DFT results

| Compound | Space group | System | Functional | Remark | Result |
|---|---|---|---|---|---|
| amorphous InGaZnO_x (In/Ga/Zn molar ratio 4/2/3) | - | Zn atom (neighbours O at 1.89, 1.96, 1.99 and 2.03 Å; nearest metal Zn at 2.94 Å), defect-free, quenched sample 6 | LAK ΔSCF on r²SCAN geometries | not checked against measurements; a learned potential made the glass | Zn 2p chemical shift in binding energy, referenced to the average of all Zn sites in the defect-free film -0.30 eV |
| O-atom loss on electron ionization of gaseous MoOS2 (products: MoS2⁺ + O + 2 e⁻) | - | - | B2GP-PLYP-D3(BJ)//ωB97X-D3(BJ) | not checked against measurements; spin-contaminated | reaction threshold energy from thermochemistry at 0 K 14.64 eV |
| gas-phase oxidative addition of NH3 to RhCl(PF3)2 to form RhH(NH2)Cl(PF3)2 | - | - | transition-state theory with Eckart tunneling on ωB97M-V//ωB97X-D3(BJ) | this method missed its lab check on rates; may be far slower at low pressure; the pair may be trapped as a complex | log10 of the per-collision reaction probability at 100 °C in the high-pressure limit -12.5; log10 of the per-collision reaction probability at 200 °C in the high-pressure limit -10.8; log10 of the per-collision reaction probability at 300 °C in the high-pressure limit -9.7; log10 of the per-collision reaction probability at 400 °C in the high-pressure limit -8.9 |
| interstitial H in amorphous In-Ga oxide (In:Ga = 2:1) | - | 180-atom sample no. 2 | HISS + transition-state theory with r²SCAN prefactors | a learned potential made the glass; the activation energy is too high, to judge by measurements | activation energy for defect diffusion (charge +1, 100–400 °C) 1.22 eV; log₁₀(D₀ / cm² s⁻¹) for charge state +1, 100–400 °C -1.2 |
| regular Si–Si linkage near the (001) Si/SiO2 interface (model #3) | - | 1.6 Å into the Si from interface 1 | r²SCAN | one site in one model; one charge is only metastable; the same calculation in HSE06 missed its lab check | thermodynamic transition level ε(+1/0) relative to the Si valence band maximum -1.22 eV |
| gas-phase reaction Ni(Me-amd)2 + H2O → Ni(OH)(Me-amd) + HMe-amd | - | Me-amd: N,N'-dimethylacetamidinato | transition-state theory on CCSD(T)//PBE0-D3(BJ) | not checked against measurements; the saddle lies below the separated products; the products need a change of spin; the barrier from the reactants' complex may be much higher | common logarithm of the pseudo-unimolecular rate constant in s⁻¹ at 200 °C with the co-reactant at 100 Pa -2.2; common logarithm of the pseudo-unimolecular rate constant in s⁻¹ at 300 °C with the co-reactant at 100 Pa -1.2; common logarithm of the pseudo-unimolecular rate constant in s⁻¹ at 400 °C with the co-reactant at 100 Pa -0.6 |
| [Pd(C3H4N2)(OH)(H2O)2]⁺ dissolved in water | - | square planar, singlet, ligand bound by 1 ring N, protonated at ring N; ligand, in any protonation state: imidazole | ωB97M-V/SMD//B3LYP-D4 with 12 explicit outer waters | - | intrinsic atomic orbital charge summed over the explicit outer waters 0.18 e |
| a shorted capacitor of polar (Pca21) Hf0.5Zr0.5O2 (111) between Ru(0001) electrodes | - | 6 cation planes thick, ordered alloy, hcp Ru strained to fit the film, abrupt single-domain model, polarization counted from cubic fluorite, with 1/2 O removed and 1/2 F added for each outermost cation at its top interface, polarized toward the top interface, planes counted from the interface that the polarization points away from | r²SCAN+rVV10 | not checked against measurements | N(EF) in cation plane 1 0.099 per eV per cation; N(EF) in cation plane 2 0.0058 per eV per cation; N(EF) in cation plane 3 0.00029 per eV per cation; N(EF) in cation plane 4 0.00032 per eV per cation; N(EF) in cation plane 5 0.0076 per eV per cation; N(EF) in cation plane 6 0.18 per eV per cation |
| F-atom loss on electron ionization of gaseous BFCl2 (products: BCl2⁺ + F + 2 e⁻) | - | - | ωB97M-V//ωB97X-D3(BJ) | not checked against measurements | reaction threshold energy from thermochemistry at 0 K 14.37 eV |
| gadolinium-doped Hf0.25Zr0.75O2, monoclinic P21/c polymorph, 12.5% cation-site substitution, 3.12% of O sites vacant as compensation | - | stress-free, one quasi-random Zr21Hf7Gd4O62 cell | r²SCAN+rVV10 | - | ρ 6.963 g cm⁻³; effective phonon frequency of the polar modes 334 1/cm |
| interstitial Ir in amorphous HfSiO4 | - | charge 0, mean over cells' lowest sites | r²SCAN | not checked against measurements; a learned potential made the glass | solution energy referenced to bulk Ir 3.63 eV; solution energy relative to an isolated Ir atom -3.48 eV |
| the reaction MoF5(g) + 13/4 SiH4(g) → MoSi2(s) + 5/4 SiF4(g) + 13/2 H2(g) | - | - | RPBE//rev-vdW-DF2 | this method missed its lab check, putting depositions too far uphill | ΔEel for the reaction -6.52 eV; Gibbs free energy change at 200 °C for gaseous reactants and products each at 1 bar -8.03 eV; Gibbs free energy change at 300 °C for gaseous reactants and products each at 1 bar -8.31 eV; Gibbs free energy change at 400 °C for gaseous reactants and products each at 1 bar -8.60 eV |
| Ru | - | - | RPBE + Boltzmann transport with electron-phonon scattering | - | phonon-limited electrical resistivity along a at 295 K 7.65 uOhm cm; electrical resistivity due to phonon scattering at 295 K, current along c 5.91 uOhm cm; electron-phonon resistivity ρe-ph at 295 K (inverse of the orientationally averaged conductivity) 6.96 uOhm cm; electron mean free path λ at 295 K, from the ρλ product and the phonon-limited resistivity 6.77 nm |
| adsorbed Si2H6 + adsorbed Cl → adsorbed SiH3SiH2 + adsorbed HCl on Si-terminated tetragonal WSi2(112) | - | - | harmonic transition-state theory on r²SCAN+rVV10//rev-vdW-DF2 | the same calculation in rev-vdW-DF2 missed its lab check on barriers; a lower path, on which other bonds change too, may exist | lg(kf/s⁻¹) at 200 °C, site-normalised, unit coverages -2.8; lg(kf/s⁻¹) at 300 °C, site-normalised, unit coverages -0.2; lg(kf/s⁻¹) at 400 °C, site-normalised, unit coverages 1.6; log10 of the reverse reaction rate per site in s⁻¹ at unit coverages and 300 °C 4.7 |
| hydroxylated α-Al2O3(0001) (15.3 bridging OH/nm²) | - | band of the Mo-O stretch of O bonded to two Al and Mo (mixed with the skeletal bend at Al bonded to six O; one mode per cell) at the reacting site after the step O-H* + MoOCl4 → O-MoOCl3* + HCl, 1.4 nm² cell | r²SCAN+rVV10 | not checked against measurements; the product may have lower forms; less sure, as it couples to atoms that were held | surface-normal component of the infrared intensity per cell 89 km/mol |
| decomposition of surface-bound CH3C(O)2N to surface-bound CH3C(O)O and nitrogen adatom on Cu(111) | - | - | optB88-vdW//rev-vdW-DF2 | not checked against measurements | reaction energy relative to isolated adsorbed species, without coadsorbate interactions -0.89 eV |
| [Mn(H2O)6]³⁺(aq) + Cl⁻(aq) ⇌ [MnCl(H2O)5]²⁺(aq) + H2O | - | - | ωB97M-V/SMD//B3LYP-D4 with 12 explicit outer waters | this method missed its lab check; the method's mean absolute error on like measurements is 1.8 log units | base-10 logarithm of the binding constant K at 25 °C 1.0; standard reaction free energy ΔG° at 25 °C -5.9 kJ mol⁻¹ |
| am-In2O3 | - | O atom (neighbours In at 2.07 Å (which has 5 O), In at 2.23 Å (5 O), In at 2.23 Å (5 O), In at 2.45 Å (6 O); 2.59 Å from the defect) at interstitial H (charge -1; as H on metal; nearest metals In at 1.8 Å, In at 1.9 Å, In at 2.8 Å, In at 2.9 Å and In at 3.5 Å) | LAK on r²SCAN geometries | such values missed their lab check; a learned potential made the glass; usually not the lowest form at this charge | ¹⁷O quadrupolar coupling constant C_Q 1.79 MHz; electric field gradient asymmetry parameter 0.81 |
| FeB-type HfSi | Pnma | (010) top surface, current in that plane and perpendicular to [001], single crystal with fully diffuse surfaces | r²SCAN + a Boltzmann size-effect model | not checked against measurements; its bulk resistivity comes from a calculation that missed its lab check | film resistivity ρ at t = 5 nm, T = 295 K 52.0 uOhm cm; film resistivity ρ at t = 10 nm, T = 295 K 36.2 uOhm cm; film resistivity ρ at t = 20 nm, T = 295 K 27.3 uOhm cm |
| Mg/Zr co-substituted wurtzite AlN with cation-site fractions of 16.7% Mg and 16.7% Zr | - | (0001) film at -3% biaxial strain, one quasi-random Al32Mg8Zr8N48 cell | r²SCAN+rVV10 | - | mean basal-plane Born effective charge of Al (⊥ c) 2.60 e; average Born effective charge of Al along the c axis 2.71 e; mean basal-plane Born effective charge of Mg (⊥ c) 1.85 e; average Born effective charge of Mg along the c axis 1.99 e; mean basal-plane Born effective charge of Zr (⊥ c) 3.92 e; average Born effective charge of Zr along the c axis 4.08 e |
| oxygen-vacancy–nitrogen complex near the interface of an amorphous HfO2 film on amorphous In3GaZn2O8 | - | 2.9 Å into the amorphous In3GaZn2O8 from interface 1 | TASK | one site in one model; the glass itself may hold the carrier; includes a wider rearrangement of the stack; the same calculation in HSE06 missed its lab check | (+3/+2) charge transition level above the VBM of amorphous In3GaZn2O8 0.77 eV |
| gas-phase ligand exchange Pt(MeCp)(CH3)3 + BH3 → PtH(MeCp)(CH3)2 + BH2CH3 | - | - | PBE0-D3(BJ)//ωB97X-D3(BJ) | not checked against measurements | heat of reaction ΔH at 298 K -74.0 kJ mol⁻¹ |
| wurtzite ZnO containing 41.7 at.% beryllium relative to total cations | - | stress-free, one quasi-random Zn28Be20O48 cell | HSE06 | not checked against measurements | a-axis lattice parameter 3.012 angstrom; lattice parameter c 4.869 angstrom |
| gaseous WCp(CO)2(NO) | - | - | ωB97M-V//PBE0-D3(BJ) | - | ground-state spin multiplicity 1 |
| TaP | I4_1md | free-standing [110] nanowire (d = 0.41 nm), 4 atoms per repeat, as Ta2P2, 300 K, current along the wire | RPBE on rescaled r²SCAN geometries | not checked against measurements | ballistic conductance at -0.2 eV relative to the Fermi level 1.29 G₀; ballistic conductance at -0.1 eV relative to the Fermi level 1.90 G₀; ballistic conductance at +0.1 eV relative to the Fermi level 2.00 G₀; ballistic conductance at +0.2 eV relative to the Fermi level 2.00 G₀ |
| clean Ir(111) surface | - | Si atom (in H3NSi3; bonded to H and N, and to 3 Ir of the surface) of reacted trisilylamine (split into H3NSi3 (on Ir) and 6 × H (on Ir)), coverage 0.98 per nm² | PBEsol ΔSCF on r²SCAN+rVV10 geometries | its lab check passed, but had no case like this; other products may be lower | Si 2p3/2 binding energy (referenced to the Fermi level, calibrated to one measured line) 100.24 eV |
| a shorted capacitor of wurtzite Al0.75Sc0.25N (0001) between B-ended ZrB2(0001) electrodes | - | 8 cation planes thick, ordered alloy with zigzag chains of the rarer cation, AlB2-type ZrB2 strained to fit the film, abrupt single-domain model | r²SCAN+rVV10 | not checked against measurements | zero-field surface-normal polarization of the local structure at mid-thickness (layered hexagonal P6₃/mmc phase taken as P = 0) 122.2 μC/cm²; displacement field D in the middle of the film 125.4 μC/cm²; εzz at the film center (relative to bulk at the same in-plane lattice) 0.5 %; bulk ⟨Δz⟩ (mean out-of-plane polar cation–anion offset) 0.55 angstrom |
| bare RuAl (110) substrate | - | C atom (bonded to O and Co, and to 2 Ru and Al of the surface; one of 2 alike) of intact adsorbed Co(CO)3(NO), coverage 1.00 per nm² | PBEsol ΔSCF on r²SCAN+rVV10 geometries | its lab check passed, but had no case like this; at best metastable, as a reacted form is lower | C 1s binding energy (referenced to the Fermi level, calibrated to one measured line) 285.53 eV |
| the gas-phase dissociation Ta(NtBu)(OH)2⁺ → Ta(NtBu)(OH)⁺ + OH | - | - | ωB97M-V//ωB97X-D3(BJ) | not checked against measurements | dissociation energy at 0 K 5.23 eV |
| alpha-quartz SiO2 | - | defect pair of a hafnium substitutional on silicon and hydrogen at an interstitial site, net spin 0 μB at charge +1 and 1 μB at charge 0 | HSE06 | one charge is never the lowest (negative U); such values missed their lab check | relaxation energy in charge state +1, from the equilibrium geometry of charge state 0 2.01 eV; Huang–Rhys factor S for relaxation in charge state +1 from the geometry of charge state 0 69; effective phonon energy ħΩ in charge state +1, along the +1/0 configuration coordinate 25 meV; relaxation energy in charge state 0, from the equilibrium geometry of charge state +1 1.58 eV; Huang–Rhys factor S for relaxation in charge state 0 from the geometry of charge state +1 51; effective phonon energy ħΩ in charge state 0, along the +1/0 configuration coordinate 26 meV |
| reaction of adsorbed TiCl2 with adsorbed H to form adsorbed TiCl and HCl on the Si-terminated (210) surface of TiSi (lattice constants b < c < a) | - | - | RPBE//rev-vdW-DF2 | a stray imaginary mode, so a lower structure may lie near; no saddle was found on the path | energy barrier of the proposed pathway from the isolated adsorbed reactants 2.36 eV |
| hydroxylated m-ZrO2(-111) with 4.5 bridging OH/nm² | - | reaction MoCl5 → MoCl4* + Cl* at a full inhibitor layer of trimethoxy(propyl)silane (bound by Si(nPr)(OMe)3 + H* → SiC5H13O2* + CH4O; 2.3 per nm²), 1.33 nm² cell | r²SCAN+rVV10 | not checked against measurements; a higher saddle may lie on the way; from a constrained structure, not a true saddle | transition-state level, with the zero of energy at the separated reactants 2.24 eV; Ea from the adsorbed state 2.72 eV; shift of the transition-state energy by the inhibitor, inhibited less uninhibited surface, each at its best site 5.17 eV |